Calculated properties

nickel [Fm-3m], surface step with line direction [010] on the (100) plane, Ni atom coordinated by 8 atoms within 2.94 Å, non-reconstructed (301) vicinal with single-height steps separating terraces of width 5.2 Å | PBEsol | z − z_bulk (z along the outward normal of the vicinal surface) -0.08 Å | average change from bulk in the lengths of bonds to neighboring atoms -1.6 % | εd − EF (occupied states only) -1.76 eV | local magnetic moment 0.72 μ_B